DFT results

| Crystal | Symmetry | System | Method | Remark | Result |
|---|---|---|---|---|---|
| Ge | - | defect pair of a single vacancy and B at a substitutional site, total magnetic moment 1 μB for q = -2 and 0 μB for q = -3 | r2SCAN meta-GGA | the pair isn't bound at some charges; less sure for a partly filled level; depends on the cell's size; one charge would lose its carrier to a band; this method missed its lab check | (2-/3-) charge transition level above the VBM 0.49 eV; (2-/3-) charge transition level below the CBM -0.05 eV |
| fluorinated monoclinic HfO₂(001) surface with 7.6 bridging F atoms per nm² | - | C atom (bonded to 3 H and Si; one of 3 alike) of intact adsorbed SiMe3Cl, coverage 0.95 × 10¹⁴ cm⁻² | HSE06 ΔSCF on r2SCAN+rVV10 geometries | its lab check passed, but had no case like this; one of several forms of this termination; the surface is metastable, as it has a lower form; at best metastable, as a reacted form is lower | C 1s binding energy (referenced to the vacuum level of the adsorbate-free surface, calibrated to one measured line) 290.01 eV |
| reaction Ru(acac)3* → Ru(CH3C(O)CC(CH3)O)(acac)2* + H* on Al-terminated RuAl(100) precovered with 22.3 Ru per nm² | - | 1.61 nm² cell, acac: acetylacetonate | r2SCAN+rVV10//rev-vdW-DF2 | the same calculation in rev-vdW-DF2 missed its lab check on clean surfaces' barriers; may include the slab's own magnetism; the search may have missed a lower arrangement of the layer | energy barrier for the surface reaction from the adsorbed initial state 1.25 eV; apparent activation barrier, referenced to the gas-phase reactant -6.33 eV |
| ZnO | - | Pt-for-Zn substitution, neutral, 2 unpaired electrons, off-centre Pt, 1×10²⁰ cm⁻³ defects, direction-averaged | r2SCAN + T-matrix and Boltzmann transport | this method missed its lab check; leaves out scattering by the defect's spin or reorientation; rough, as an atom is too loosely held to be harmonic | lattice thermal conductivity reduction at 300 K 52 %; added lattice thermal resistivity Δ(1/κL) at 300 K 22 m K/kW |
| CO₂ on hydroxylated bixbyite In₂O₃(111) with 3.4 bridging OH per nm² | - | adsorbed without dissociation, 0.56/nm² | r2SCAN+rVV10 | a bond of the surface opens | d_min(O_ads-In_surf) 2.23 angstrom; d_min(C_ads-O_surf) 1.40 angstrom; largest change in C–O bond distance upon adsorption 0.086 angstrom |
| monoclinic ZrO₂ | No. 14 | Tc-for-Zr substitution, total magnetic moment 1 μB for q = -2 and 2 μB for q = -3 | HISS | the spin is unsure; one charge is never the lowest (negative U); this method missed its lab check | (2-/3-) charge transition level above the VBM 5.98 eV; (2-/3-) charge transition level below the CBM 0.16 eV |
| aniline adsorbed on GaAs(100)-(2×2), ending in As dimers with one H each | - | coverage 0.78 per nm², intact | r2SCAN+rVV10 | not checked against measurements | adsorption energy (negative if bound) -0.55 eV |
| amorphous Ga-Zn-O with Ga:Zn = 2:1 | - | Ga atom (with a share of the trapped electrons; neighbours O at 1.87, 1.89 and 1.94 Å; nearest metal Ga at 2.67 Å; 1.43 Å from the defect) at an O vacancy (charge 0; the missing O was bonded to 2 Ga and 1 Zn; nearest metals Ga at 1.4 Å, Ga at 1.7 Å, Zn at 2.1 Å, Ga at 3.5 Å and Ga at 3.8 Å) | r2SCAN meta-GGA | a learned potential made the glass | change in atomic-sphere s occupancy Δns (same atom, with the defect minus without) 0.07 |
| wurtzite Ga₀.₆₇Sc₀.₃₃N(0001) film sandwiched between C-terminated TiC(111) electrodes under short-circuit conditions | - | monodomain ordered-alloy slab of 8 cation planes, minority cations forming zigzag chains, NaCl-structure TiC strained to be commensurate with the slab | PBEsol with a finer k-mesh on r2SCAN+rVV10 geometries | the same calculation in r2SCAN+rVV10 missed its lab check; the electrode is strained by up to 6.3%; an electrode reconstructed; an interface reacted; includes any change in the interface's bonding | electron barrier change ΔΦn upon polarization switching (away from the electrode minus toward it) -0.13 eV |
| reaction Ru(CH2CHCH2)2(cod)* → Ru(cyclo[CCH2CH2CHCHCH2CH2CH])(CH2CHCH2)2* + H* on Ru(0001) precovered with 10.1 H per nm² | - | 1.59 nm² cell, cod: 1,5-cyclooctadiene | rev-vdW-DF2 | the search may have missed a lower arrangement of the layer | C-H bond length in the transition state (breaking bond) 1.65 angstrom; rigid-slab imaginary frequency at the first-order saddle point, given as a positive number 876 1/cm; Q_ads^TS (Bader, net) -0.26 e; zero-point energy correction to the forward activation energy -0.25 eV |
| CoSi2 | Fm-3m | free-standing 1.24 nm thick (100) film, 9 atomic layers, both faces Si-terminated, with 7.1 O atoms/nm² adsorbed in an ordered layer on the top face, 300 K, current along [001] | RPBE on rescaled r2SCAN geometries | not checked against measurements | width-normalised Sharvin conductance GSh/W 8.80 G₀/nm; ballistic conductance per unit cross-sectional area 0.543 ×10¹⁵ S/m²; ratio of ballistic conductance per cross-sectional area to that of the bulk 0.690; conductivity normalised by its bulk value at the same constant τ 0.462; relative contribution of the majority spin channel to the total ballistic conductance 52 %; ballistic conductance relative to the clean film along the same crystal direction 0.588 |
| lone Y ad-atom on Al(111) | - | - | DFT (PBEsol) | the same calculation in r2SCAN+rVV10 missed its lab check on barriers | hopping diffusion barrier E_hop along the lowest-barrier direction 0.152 eV |
| orthorhombic Sb2Se3 | Pnma | interstitial H | DD-RSH-CAM | a lower state may be missing; this method missed its lab check | most positive stable charge state 1 e; lowest stable charge state q -1 e |
| amorphous In-Ga-Zn-O (In:Ga:Zn = 1:1:4) | - | H atom (of a hydroxyl; nearest O at 0.976 and 2.02 Å; its O has Zn at 1.97 Å (which has 4 O), Zn at 2.08 Å (5 O), Zn at 2.21 Å (5 O)) at interstitial H (charge +1; as a hydroxyl; nearest metals Zn at 2.4 Å, Zn at 2.5 Å, Zn at 2.5 Å, Zn at 2.7 Å and In at 3.2 Å) | LAK on r2SCAN geometries | such values missed their lab check, which had only other elements; a learned potential made the glass | ²H quadrupolar coupling constant (C_Q) 0.263 MHz; quadrupole asymmetry parameter η 0.03 |
| GaAlSb₂ | No. 115 | N-for-Sb substitution, alloy with ordered site occupancies | DD-RSH-CAM | a charge may not be stable | lowest stable charge state q -2 e |
| hydroxylated α-Al2O3(0001), with 15.3 bridging OH per nm² | - | band of the O-H stretch of weakly hydrogen-bonded OH bonded to two Al (the lower in wavenumber of 2 such; one mode per cell) at the reacting site before the step O-SiMe3* + Al2Me6 → O-Al2Me5* + SiMe4 (earlier: SiMe3(NMe2) binds at O-H and loses NMe2 as HNMe2), 1.4 nm² cell | r2SCAN+rVV10 | such values missed their lab check in r2SCAN+rVV10; rough for a hydrogen-bonded group | anharmonic wavenumber estimated from a Morse potential 3662 1/cm |
| gas-phase formation of Pt(CH₃O)₂F₄ and HF from Pt(CH₃O)F₅ and CH₃OH by protonolysis | - | - | transition-state theory with Eckart tunneling on r2SCAN-D4//ωB97X-D3(BJ) | the same calculation in ωB97M-V missed its lab check on rates; a species has a lower, rearranged form; one step's saddle wasn't found in DFT; overstated, as the saddle lies below the reactants; strong spin-orbit coupling is left out | log₁₀[k∞(100 °C)/(cm³ molec⁻¹ s⁻¹)] -18.7; log₁₀[k∞(200 °C)/(cm³ molec⁻¹ s⁻¹)] -17.6; log₁₀[k∞(300 °C)/(cm³ molec⁻¹ s⁻¹)] -16.9; log₁₀[k∞(400 °C)/(cm³ molec⁻¹ s⁻¹)] -16.4 |
| 4H-SiC | - | defect pair of a Ga-for-Si substitution and a F-for-C substitution, 4H polytype, charge 0, on the Si site with 4 C at 1.89 to 1.90 Å and the C site with 4 Si at 1.89 Å, atom: F with 1 Si at 1.66 Å and 1 Ga at 2.07 Å, part of the defect | PBEsol ΔSCF on r2SCAN geometries | such values missed their lab check, which had only other elements | F 1s XPS chemical shift vs. F on the C site (q = +1) -1.06 eV |
| the reaction N2H4* → NH2NH* + H* on Mo(321) precovered with 10.8 F per nm² | - | 1.11 nm² cell | RPBE//rev-vdW-DF2 | - | Ea,rev (from separately adsorbed products) 1.08 eV; ΔETS relative to the clean surface (gas-phase reference for both) 0.93 eV |
| reaction Ni(tmeda)* → Ni* + tmeda* on Al-terminated NiAl(100) | - | tmeda: tetramethylethylenediamine | optB88-vdW//rev-vdW-DF2 | this method puts whole depositions too far uphill | ΔE_rxn (species adsorbed separately) 0.23 eV |
| tetragonal (P42/nmc) Hf0.5Zr0.5O2 with Y on 3.12% of the cation sites and H on 1.56% of the anion sites | - | stress-free, one quasi-random Zr16Hf15YO63H cell | DFT-LDA | the same calculation in r2SCAN+rVV10 missed its lab check | energy difference from the polar Pca2_1 phase, E − E(Pca2_1) 33.3 meV per formula unit |
| amorphous In-Ga-O with In:Ga = 1:5 | - | Ga atom (bonded to 4 O; 3.47 Å from the defect) at interstitial H (charge -1; as a hydroxyl; nearest metals In at 2.5 Å, Ga at 2.6 Å, Ga at 2.6 Å, In at 3.0 Å and Ga at 3.2 Å) | r2SCAN meta-GGA | not checked against measurements; a learned potential made the glass; metals trap two of the electrons, and in HSE06 such forms are almost never as stable as charge +1; without the cell's charged background, about 0.2 eV higher per unit of positive charge; with the core hole its sign may differ | Ga 1s binding energy shift in the initial-state approximation, relative to the Ga mean in the pristine film 0.76 eV; change in the atom's initial-state Ga 1s binding energy on introducing the defect 0.14 eV |
| the reactant complex of the gas-phase silylation Ta(CH3)3Cl2 + Si2H6 → Ta(SiH3)(CH3)2Cl2 + SiH3CH3 | - | singlet | ωB97X-D3(BJ) | - | interatomic distance R(Ta-C) for the bond cleaved during the reaction 2.14 angstrom; MBO(Ta–C) for the bond broken during the reaction 1.11; interatomic distance for the Si–Si bond that undergoes cleavage 2.33 angstrom; Mayer BO for the Si-Si bond that undergoes cleavage 0.94; tantalum–silicon distance for the bond that the reaction forms 4.24 angstrom; Mayer bond order of the Ta–Si bond formed in the reaction 0.04 |
| β-Si₃N₄(0001) at surface densities of 6.0 F nm⁻² and 6.0 NH nm⁻² | - | etch step (*N)SiF3 + HF(g) + H2O(g) → *NH + H2O(g) + SiF4(g) (HF breaking the last Si-N back bond, with H2O as the proton's relay; once the site has reacted with 2 HF), 1.50 nm² slab model | HSE06-D3(BJ)//r2SCAN+rVV10 with a ωB97M-V cluster correction | not checked against measurements | coadsorption energy E_coads of both reactant molecules (negative = bound) -0.94 eV; overall reaction energy (isolated reactants to isolated products) -0.75 eV; reaction energy before product desorption (relative to isolated reactants) -1.49 eV; E_des (both gaseous products together) 0.74 eV |
| Ru_2 on θ-TaN(0001) terminated by 1 ML NH at the next N sites | - | lowest-energy structure found, unreacted with the surface | DFT (PBEsol) | the same calculation in r2SCAN+rVV10 missed its lab check; the intact adatom is only metastable; rests on an intact structure that is metastable against reacting with the surface; an idealized termination | Eb/n relative to isolated adatoms (positive = attractive) 0.17 eV; single-atom removal energy, referenced to an isolated adatom on the surface 0.34 eV |
| the reaction acac* + HCOOH* → Hacac* + HCOO* on Rh(100) | - | Hacac: acetylacetone (enol), acac: acetylacetonate | harmonic transition-state theory on optB88-vdW//rev-vdW-DF2 | the same calculation in rev-vdW-DF2 missed its lab check on barriers | log10(k_rev/s⁻¹) at 300 °C, per site at unit coverages 8.3 |
| substrate-free GeO₂ film (tetragonal rutile, P42/mnm) with (110) orientation and 6 layers of cations | - | dopants in the second cation layer: 2 La for Ge and 1 O vacancy in a bare 2×1 cell of 36 Å² | one-shot HSE06 on r2SCAN+rVV10 orbitals and geometries | not checked against measurements; the k-mesh can miss a band edge | ionisation energy at the face closer to the dopants 7.49 eV; energy from the valence band maximum to the vacuum level at the far face 9.07 eV; depth of the conduction band minimum below the vacuum level of the face near the dopants 4.52 eV; EA (far face) 6.10 eV; computed Eg (counting any surface states) 2.97 eV |
| first intermediate in the aqueous cleavage of the Si-O bond of Si(CH3)2(OH)-OSiH3 (a cluster model of a low-k organosilicate) by H2PO4⁻ | - | 3 further explicit waters, etchant at 1 mol/L, associative path; at this point: adduct | ωB97M-V/SMD//B3LYP-D4 | - | Si-O Wiberg bond order (bond to the leaving group) 0.52; intrinsic atomic orbital (IAO) charge on the Si center 1.65 e; IAO partial charge of the leaving oxygen atom -1.02 e |
| InAl₃As₄ | No. 215 | Ti-for-In substitution, alloy with ordered site occupancies | DD-RSH-CAM | this method missed its lab check on levels | ZPL position for hole capture by a center of charge -1 1.52 eV; Franck-Condon shift dFC for capture of a hole by a center of charge -1 0.15 eV; average phonon energy for hole capture in charge state -1 35 meV; lower bound on the Huang–Rhys factor S for hole capture in charge state -1 4.3; ΔEb (classical, nonradiative hole capture, q = -1) 3.13 eV; emission peak energy for radiative hole capture in charge state -1 1.37 eV |
| amorphous In-Ga-Zn-O (In:Ga:Zn = 1:4:1) | - | O atom (bonded to 1 In and 2 Ga at 1.83 to 2.27 Å), undefected host, quenched structure no. 5 | r2SCAN meta-GGA | such values missed their lab check; a learned potential made the glass | NQCC C_Q for ¹⁷O 5.43 MHz; quadrupole asymmetry parameter η 0.39 |
| dissociation of adsorbed Al(C₂H₅)₃ into adsorbed Al(C₂H₅)₂ and C₂H₅ on the Al/Co-terminated CoAl(110) surface already bearing 4.4 C₂H₅ per nm² | - | lateral cell area: 0.91 nm² | harmonic transition-state theory on optB88-vdW//rev-vdW-DF2 | the same calculation in rev-vdW-DF2 missed its lab check on clean surfaces' barriers; the layer rearranges into a higher form than its reference, and a lower one may exist; getting through the layer probably has a higher barrier; may be too fast, as any rise to the separated fragments isn't counted | log10(reaction probability per collision from the gas) at 300 °C, site blocking by the layer ignored -5.3 |
| dimerized Si(100)-(2×1) with one terminal Si-H bond per dimer atom | - | etch step (*Si)2(*SiH)SiI + HI(g) → (*Si)(*SiH)SiI2 + *SiH (HI breaking the Si-Si back bond), 1.18 nm² slab model | HSE06-D3(BJ)//r2SCAN+rVV10 with a ωB97M-V cluster correction | not checked against measurements | adsorption energy ΔE_ads of the unreacted species (more negative = more strongly bound) -0.19 eV; relative energy of the product (separated reactants = 0) 1.05 eV |